Calculated properties

Formula  Case  Functional  d(Si–Si) at the TS (bond formed) [Å]  TS distance between the Cl and H atoms that become bonded [Å]  TS bond length of the Si–Cl bond that is cleaved [Å]  TS bond length of the Si–H bond that is cleaved [Å]  Lower bound on the imaginary frequency of the transition state [cm-1]
H-covered Si(001)-2×1  reaction SiCl4(g) + H* → SiCl3* + HCl(g) (exchange with a surface group; the two bonds swap partners) at a surface Si atom, 2.36 nm² cell  r2SCAN+rVV10  2.78  1.97  3.02  1.76  452